compound; symmetry; case; method; remark; result
Re; P63/mmc; diffusion of interstitial O; PBEsol on rescaled r2SCAN geometries; "the same calculation in r2SCAN missed its lab check on diffusivities; reaching this path from the most stable site may cost more"; "diffusion barrier along [001] without ZPE correction 1.09 eV; migration energy Em along [001] including r2SCAN ZPE 1.05 eV"
the reaction 1/2 [RuCl2(CO)3]2(g) + H2O(g) → Ru(s) + CO2(g) + 2 CO(g) + 2 HCl(g); -; -; rev-vdW-DF2; this method missed its lab check, putting depositions too far uphill; "electronic energy change of the reaction, ΔE 2.40 eV; ΔrG at 200 °C, pi = 1 bar for every gas -0.21 eV; ΔrG at 300 °C, pi = 1 bar for every gas -0.69 eV; ΔrG at 400 °C, pi = 1 bar for every gas -1.16 eV"
amorphous oxide of In and Ga in the atomic ratio 3:1; -; "O atom (bonded to 3 In and 1 Ga; 3.24 Å from the defect) at interstitial H (charge -1; as a hydroxyl; nearest metals In at 2.5 Å, In at 2.6 Å, In at 2.8 Å, In at 3.0 Å and In at 3.3 Å)"; r2SCAN; "not checked against measurements; a learned potential made the glass; it may ionize in a larger cell; metals trap two of the electrons, and in HSE06 such forms are almost never as stable as charge +1; without the cell's charged background, about 0.2 eV higher per unit of positive charge; with the core hole its sign may differ"; "initial-state contribution to the O 1s binding energy shift from the average over O atoms in the defect-free film 0.14 eV; initial-state contribution to the O 1s binding energy shift, referenced to the same atom with no defect present -0.07 eV"
a single In adatom on W(211); -; -; transition-state theory on r2SCAN+rVV10 with PBEsol's prefactor; "this method missed its lab check on barriers; the slab's magnetism may be an artefact"; "surface-diffusion hop rate per path, lowest-barrier direction, 25 °C 4.8e+07 s⁻¹; surface-diffusion hop rate per path, lowest-barrier direction, 100 °C 4e+08 s⁻¹; surface-diffusion hop rate per path, lowest-barrier direction, 250 °C 4.4e+09 s⁻¹; surface-diffusion hop rate per path, lowest-barrier direction, 400 °C 1.6e+10 s⁻¹"
beta-Si3N4; -; Os substituting for Si, charge +2, spin 1, about Cs symmetry, nucleus: Si with 4 N at 1.71 to 1.79 Å, 3.1 Å from the atom with the most spin, mean of 2 alike; r2SCAN on HSE06 geometries; the ground state is unsure; Voronoi spin population of the atom 0.010 electrons
bixbyite In2O3(111) ALD starting surface with 3.4 bridging hydroxyls (OH) per nm²; -; "reaction O-H* + O-In(NMe2)2* → (O)2In(NMe2)* + HNMe2 (later ligand exchange; following O-H* + In(NMe2)3 → O-In(NMe2)2* + HNMe2; the grafted In is bonded to two O of the surface), 1.78 nm² surface cell"; r2SCAN+rVV10; "this method missed its lab check on barriers; other bonds change too; the path ends above the lowest product, and the step's own rise may be far lower"; overall reaction barrier, maximum energy rise from any state to a subsequent state, including product desorption 2.18 eV
zincite (ZnO); -; Cu–Li defect pair (Cu(Zn)–Li(i)), charge +1, spin 1/2, about C1 symmetry, nucleus: Cu with 4 O at 1.87 to 2.29 Å and 1 Li at 2.41 Å, part of the defect and with the most spin; DD-PBE0 on HSE06 geometries; not checked against measurements; e²Qq/h for ⁶³Cu 95.1 MHz
(101)-oriented alpha-cristobalite SiO2 with 4.9 Q3 Si-OH surface sites per nm²; -; band of the antisymmetric deformation of CH3 bonded to Si (6 modes per cell) at the reacting site before the step O-SiMe3* + ZrCp(NMe2)3 → O-Zr(C5H5)(NMe2)2* + SiMe3(NMe2) (earlier: SiMe3(NMe2) binds at O-H and loses NMe2 as HNMe2), cell area 1.6 nm²; PBEsol; not checked against measurements; infrared band strength per cell for out-of-plane polarisation 10 km/mol